monoclinic Hf4STe9Zr in Cm, monoclinic, nanosheet, N = 2 layers by rVV10 => E_vac − EF 5.0 eV
tetragonal InLa2Ni2 in P4/mbm, tetragonal, (100) facet, 3.8 Å thick layer by DFT (PBEsol) => E_vac − EF 2.5 eV
orthorhombic BiSi2Ti5 in Fmmm, orthorhombic by TM => electronic DOS in a window of about ±0.4 eV centered on the Fermi energy 1.010 states/eV per atom
EuMg2, film, in (10-10) orientation,, approximately 11 Å thick by hybrid DFT (HSE06) => computed band gap 0.0 eV
ScBi4SbTe9 in Cm, Pb substituting for Bi (site 3 of 4), 1 in 12 by r2SCAN+D3(BJ) => substitution energy 0.1 eV
triclinic Al2As3In6P5 in P1, triclinic, tin replacing phosphorus (Sn_P) (site 3 of 5), 1/10 substitution by DFT (r2SCAN) (remark: doubtful) => total spin moment per cell 0.333 Bohr magnetons, highest spin magnetic moment among all atomic sites 0.053 Bohr magnetons
monoclinic Cd2HgS3Se3Zn3 in Cm, monoclinic by DFT (r2SCAN) => average volume per atom 24 Å³ per atom
hexagonal CrMo2N4W in P-6m2, hexagonal, oxygen replacing nitrogen (O_N) (next to 3 Mo and 3 W), 1/16 substitution by PBEsol+DMFT => max. long-lived d moment (PM state) 0.686 Bohr magnetons, largest instantaneous d-shell moment m_inst 2.019 Bohr magnetons
Cs3NaPb4 in P21/m, Sb substituting for Pb (5-fold site), 1 in 16 by BEEF-vdW (remark: doubtful: it includes the strain energy of another functional's geometry) => substitution energy -0.1 eV
Cs2CaCd2O4 in C2/m, N substituting for O (6-fold site), 1 in 12 by M06-SX => computed widest gap in the density of states around EF 2.118 eV, computed HOMO-LUMO energy gap ΔEHL 2.118 eV, total spin moment per cell 1 Bohr magnetons, highest spin magnetic moment among all atomic sites 0.642 Bohr magnetons
rhombohedral Mo4SSe7 in R3m, rhombohedral, nanosheet, N = 2 layers by DFT (LDA) (remark: doubtful) => ionization potential 5.2 eV
Li8Rh4Al3Ga in P-43m by DFT (PBEsol) => electronic DOS in a window of about ±0.4 eV centered on the Fermi energy 0.309 states/eV per atom, mixing energy relative to Li2RhGa and Li2RhAl in the F-43m structure -0.747 meV/atom